Zn3SnO5 in Pmn21 was studied in r²SCAN+rVV10, where its calculated smallest direct band-gap energy E<sub>g</sub>,dir equals 1.22 eV. Ra<sub>2</sub>SiO<sub>4</sub> in C2/m, monoclinic was studied in HSE06, where its calculated smallest direct band-gap energy E<sub>g</sub>,dir equals 5.48 eV.